Computed values

Crystal; Space group; System; Functional; Remark; Result
triclinic SrHgAs₂O₇; P-1, #2; N_O defect (site 4 of 7), 1 of 28 replaced; SOGGA; -; "net spin magnetization integrated over the cell 1 Bohr magnetons; maximum spin magnetic moment on a single atom 0.540 Bohr magnetons"
Sr2Pd4Sn3As; P-4m2; -; BEEF-vdW; -; average DOS within approximately ±0.4 eV of the Fermi level 0.489 states/eV per atom
tetragonal La₄CoTe₂; I4/mmm, #139; (100) face, thickness t = 4.8 Å; DFT-PBEsol; -; surface energy per unit area 0.70 J m-2
rhombohedral Y₆UO₁₂; R-3, #148; neutral Liᵢ defect, supercell of 38 atoms; DSH; -; "computed energy gap between occupied and unoccupied states 3.735 eV; net spin magnetization integrated over the cell 1 Bohr magnetons; maximum spin magnetic moment on a single atom 0.552 Bohr magnetons"
tetragonal BaAgSeF; P4/nmm, #129; (100) face, thickness t = 8.6 Å; optPBE-vdW; -; ionization potential 3.95 eV
irarsite (IrAsS); P213; -; DFT-PBEsol; -; mean atomic volume 16.0 Å3/atom
tetragonal BaAgBi; P4/nmm, #129; (100) face, thickness t = 5.0 Å; DFT (LDA); -; ionization potential 2.63 eV
monoclinic Mg₂Pd₂In₃; C2/m, #12; (100) face, thickness t = 9.1 Å; DFT-r2SCAN; -; "mean NN distance 2.671 Å; slab thickness between the outermost nuclei 7.588 Å; minimum nearest-neighbour distance 2.630 Å"
Mg2SiO4; P-3m1; Rh substituting for Mg (site 1 of 2), 1 in 12; DFT-HSE06; doubtful: it includes the strain energy of another functional's geometry; energy of substitution 5.55 eV
BaEuTi2O5; I4mm; -; HSEsol; -; total magnetic moment per atom 0.80 μB/atom
Ta4Co3IrGe4; R3m; -; optPBE-vdW; -; computed E_gap 0.00 eV
alpha-As₂Se₃; -; Te_Se defect (site 1 of 3), 1 of 24 replaced; r2SCAN+SOC; doubtful: it includes the strain energy of another functional's geometry; energy of substitution 0.40 eV
AgAlTeSe; I212121; -; DFT (LDA); -; computed E_gap 0.59 eV
trigonal ZrTi₂Pt₉; P-3m1, #164; -; MACE-MPA-0 (machine-learned potential); -; bulk elastic modulus 244 GPa
Cs2NaVI6; P-3m1; neutral I vacancy, 30-atom cell; optPBE-vdW; -; "average DOS within approximately ±0.4 eV of the Fermi level 0.385 states/eV per atom; degree of spin polarisation around EF 99.81 %; net spin magnetization integrated over the cell 7 Bohr magnetons; maximum spin magnetic moment on a single atom 2.234 Bohr magnetons"
C15 NbCo2; Fd-3m; As substituting for Co, 1 in 16; DFT-r2SCAN; -; average DOS within approximately ±0.4 eV of the Fermi level 1.322 states/eV per atom